Calculated properties

crystal	case	method	remark	result
atomic H adsorbed on Ru(0001) precovered with 1.9 PhEt per nm²	1.59 nm² cell, PhEt: ethylbenzene	RPBE//rev-vdW-DF2	the same calculation in rev-vdW-DF2 missed its lab check on clean surfaces	formation energy E_f with respect to gaseous H₂ -0.54 eV
the gas-phase dissociative ionization e⁻ + Ir(NH3) → Ir + NH3⁺ + 2 e⁻	-	ωB97M-V//ωB97X-D3(BJ)	not checked against measurements	minimum energy thermochemically required for the reaction at 0 K 11.11 eV
gas-phase ion-pair formation e⁻ + RhCp(C2Me2) → RhCp⁻ + MeC≡CMe⁺ + e⁻	C2Me2: 2-butyne	ωB97M-V//ωB97X-D3(BJ)	not checked against measurements; the double hybrid and the other functionals disagree	minimum energy thermochemically required for the reaction at 0 K 11.01 eV
Au on Pt's site in free-standing monolayer 1T-PtSe2	-	r2SCAN+rVV10	not checked against measurements	formation energy when neutral (from fcc Au and fcc Pt) 1.94 eV